Simulation summary

With optB86b-vdW, we obtain for SrMg2H6 (space group P4/mmm) a Debye temperature Θ_D from the average sound velocity of 487.0 K.
With WC, we obtain for Al5Si (space group Cmmm) (remark: doubtful: it includes the strain energy of another functional's geometry) a heat of formation of 0.05 eV/atom.
Calculations on K2NaSbO4 (space group I-4) with r2SCAN meta-GGA yield an atomic volume of 18.1 Å³ per atom.
With PET-MAD-S 1.6+D3(BJ) (machine-learned potential), we obtain for Al4TeSeS2 (space group R3m) a Hill shear modulus of 17.96 GPa, an E_VRH of 44.54 GPa, an elastic tensor component C11 of 95.40 GPa, an elastic tensor component C12 of 24.86 GPa, an elastic tensor component C13 of 10.12 GPa and an elastic tensor component C33 of 27.19 GPa.